| Compound | Symmetry | Theory | Result |
|---|---|---|---|
| Ti2ReHg | No. 123 | r2SCAN meta-GGA | mean interband ε2 from 800 to 2500 nm 22 |
| Ca2Cu3Al5 | No. 72 | r2SCAN meta-GGA | colour CIELAB (L*) 81; colour CIELAB (a*) 6; colour CIELAB (b*) 11; colour CIELAB (C*) 12 |